Compound, Space group, Case, experiment, Functional, Remark, Result
PbSnO₂(001), "Pmmn, No. 59", -, -, r2SCAN+rVV10, -, surface energy 0.2 J/m2
chalcopyrite silver gallium telluride, -, -, -, an optimally tuned hybrid (PBE-based), -, tuned share of exact exchange at short range 30.3 %; spread of the Wannier function that it's tuned on 3.30 Å²
Ag₇CuAu₈F₃₂, "I422, No. 97", -, -, PBE0, -, density 6.72 g/cm³; energy above competing phases 35 meV/atom
Rb₃K₃Zn₄Sn₃Se₁₃(10-11), "R3m, No. 160", -, -, r2SCAN+rVV10, may be polar, surface energy 0.3 J/m2
HgZnO2, R-3m, -, -, hybrid DFT (HSE06), -, calculated least direct gap 2.32 eV
Ba₂MgH₆, "P-3m1, No. 164", -, -, hybrid DFT (HSE06), -, net magnetic moment 0.0 μB/atom
Th2MgGa2, P4/mbm, -, -, DFT (r2SCAN), -, energy of the cheapest swap of two unlike atoms 1.69 eV
Mn₅Co₆Ga, "Immm, No. 71", -, -, DFT (r2SCAN), -, largest atomic moment 2.97 μB; magnetisation 1.70 T; size of the spin polarisation at Fermi level 89 %; lead of parallel spins over the best other order 32 meV per magnetic atom
Pd3S, Cmcm, (112) surface, -, DFT (r2SCAN), -, adsorption energy of O by r2SCAN 1.58 eV; adsorption energy of CO by r2SCAN -1.79 eV; adsorption energy of O less that of CO by r2SCAN 3.366 eV
ThAs, Fm-3m, -, -, DFT (r2SCAN), -, density 9.39 g/cm³; energy above competing phases -233 meV/atom; cohesive energy 6.00 eV/atom; states at Fermi level 0.65 per eV per atom
NaSmCoWO6, P21, -, -, r2SCAN+U, 4f levels left out, calculated least direct gap 2.91 eV
NaSi₂N₃, "Cmc2₁, No. 36", -, -, an optimally tuned hybrid, -, calculated band gap 6.7 eV
bronze-phase titanium dioxide, -, -, TiO2 (phase not stated): bulk modulus 214 GPa, DFT (r2SCAN), -, bulk modulus 199 GPa
La₂ZnGe₃, "Imm2, No. 44", -, -, DFT (r2SCAN), -, mean energy of a set of vacancies 0.99 eV
BeIn₁₆Ge₇Te₃₂, "I-4, No. 82", -, -, DFT-PBEsol, -, formation energy -0.1 eV/atom
SrCaLa₈Si₆O₂₆(0001), "P3, No. 143", -, -, DFT (r2SCAN), -, surface energy 0.9 J/m2